Simulation summary

With DFT (PBEsol), we obtain for indium substituting for germanium (site 2 of 3) in Au3PdLa2Ge4 in P-4m2 (1/16 substitution) (remark: doubtful) a substitution energy E_sub of 0.08 eV.